Compound & Space group & Method & Result \\
\hline
tetragonal Ga3Ni12Rh & No. 123 & DFT-r2SCAN & first-neighbor distance r(Ni–Ga) 2.49 Å; nearest-neighbour spacing d(Ni–Ni) 2.50 Å; first-neighbor distance r(Ni–Rh) 2.51 Å \\
monoclinic GeO4Sr2 & No. 11 & r²SCAN shifted to the HSE06 gap & n_∞ 1.74; electronic part of the relative permittivity (ε_el) 3.03; index of refraction at 589 nm 1.76; long-wavelength birefringence 0.047; birefringence Δn at 589 nm 0.049; Abbe number V_d 49 \\
monoclinic MnPd2Te3 & No. 11 & r²SCAN+rVV10 & DOS at E_F 0.57 per eV per atom \\
trigonal AgNiNpO6 & No. 163 & r²SCAN+U & cell volume per atom 12.2 Å³/atom \\
orthorhombic Ga3SrY & No. 63 & DFT-r2SCAN & ε_2^inter(3 eV) 11; ε_2^inter(5 eV) 7.3 \\
HfGeTe & P4/nmm & DFT-r2SCAN & compression modulus 40 GPa \\
NaLiTa2Se4 & P-3m1 & DFT-r2SCAN & electron effective mass for density of states calculations 1.8 m0; N_c at room temperature 6.3e+19 per cm³; spacing of the two lowest CBs 0.65 eV; valence-band hole effective mass 0.69 m0; valence-band density-of-states effective mass 0.68 m0; N_v at room temperature 1.4e+19 per cm³ \\
trigonal CaO8S2Sr & No. 164 & DFT-r2SCAN & average QTAIM charge of Sr 1.73 e; average QTAIM charge of Ca 1.70 e; average QTAIM charge of S 4.11 e; average QTAIM charge of O -1.46 e \\
orthorhombic CuNSc3 & No. 63 & DFT-r2SCAN & magnitude of e²qQ/h at the N site 0.218 MHz; highest nuclear quadrupole resonance frequency of nitrogen 0.209 MHz \\
orthorhombic Al3Ge4Sm2 & No. 64 & DFT-r2SCAN & samarium 5d density of states at the Fermi energy per eV per samarium atom 0.35; aluminum 3p density of states at the Fermi energy per eV per aluminum atom 0.10; germanium 4s density of states at the Fermi energy per eV per germanium atom 0.034; germanium 4p density of states at the Fermi energy per eV per germanium atom 0.14 \\
tetragonal H8MnNa3 & No. 121 & DFT-r2SCAN & cell volume per atom 8.8 Å³/atom \\
orthorhombic CdHgS2 & No. 62 & r²SCAN+rVV10 & calculated direct band gap with SOC 0.35 eV \\